First-principles data

| Crystal | Space group | Method | Result | measured |
|---|---|---|---|---|
| AgAu2BiO | P1 | r2SCAN+rVV10 | ρ_calc 13.01 g/cm3; energy above the convex hull of competing phases 62 meV per atom; cohesive energy per atom 3.66 eV/atom; electronic DOS g(E_F) 0.21 per eV per atom | - |
| As2NaSn2 | R-3m | rev-vdW-DF2 | ρ_calc 5.21 g/cm3; energy above the convex hull of competing phases -22 meV per atom; electronic DOS g(E_F) 0.34 per eV per atom | - |
| FSbSr2 | P2_1/c | DFT (r2SCAN) | ρ_calc 4.42 g/cm3; energy above the convex hull of competing phases 80 meV per atom; cohesive energy per atom 4.07 eV/atom | - |
| Cr5O12 | R-3 | r2SCAN+U | ρ_calc 3.02 g/cm3; energy above the convex hull of competing phases -7 meV per atom | - |
| CuF2 | Pbca | DFT (r2SCAN) | ρ_calc 5.12 g/cm3; cohesive energy per atom 3.70 eV/atom | CuF2 (P21/c): density = 4.85 g/cm³, cohesive energy = 3.55 eV per atom (heats of formation) |
| AsPb2Pd3 | Cmc2_1 | DFT (r2SCAN) | ρ_calc 11.11 g/cm3; energy above the convex hull of competing phases -40 meV per atom; cohesive energy per atom 3.82 eV/atom; electronic DOS g(E_F) 0.30 per eV per atom | - |
| HfO2Zr | P-6 | DFT (r2SCAN) | ρ_calc 9.90 g/cm3; energy above the convex hull of competing phases 39 meV per atom; cohesive energy per atom 7.28 eV/atom; electronic DOS g(E_F) 0.02 per eV per atom | - |
| CuGe2O5 | P2_1/m | DFT (r2SCAN) | ρ_calc 6.19 g/cm3; energy above the convex hull of competing phases 24 meV per atom; cohesive energy per atom 4.76 eV/atom | - |